[rev-vdW-DF2//r2SCAN+rVV10] amorphous SiO2 surface bearing 4.1 OH groups per nm², reaction O-Si(OMe)3* + H2O → O-Si(OH)(OMe)2* + MeOH (co-reactant's ligand exchange; following O-H* + Si(OMe)4 → O-Si(OMe)3* + MeOH; the grafted Si is bonded to one O of the surface), periodic surface cell, 1.45 nm² (remark: not checked against measurements; one patch of a glass that a learned potential made): adsorption energy of the reactant before it reacts (negative values mean binding) = -0.44 eV, energy change on going from the separated reactants to the separated products = 0.25 eV, ΔE_rxn from the separated reactants to the separated products, at the most favourable site found = 0.00 eV, product-complex energy relative to the separated reactants (products adsorbed, not yet desorbed) = -0.06 eV, E_des (product) = 0.31 eV
[HSE06-D3(BJ)//r2SCAN+rVV10] Ge(100)-(2×1), with one H on each dimer atom, etch step (*Ge)2(*GeH)Ge• + CH2F2(g) → (*Ge)2(*GeH)GeF + CH2F(g) (the dangling bond taking F from CH2F2), 1.28 nm² cell (remark: not checked against measurements): ΔE_ads prior to reaction (< 0 when bound) = -0.20 eV, ΣE(isolated products) − ΣE(isolated reactants) = 0.44 eV, adsorbed product complex energy with respect to the isolated reactants = 0.23 eV, energy required to desorb the volatile reaction product = 0.22 eV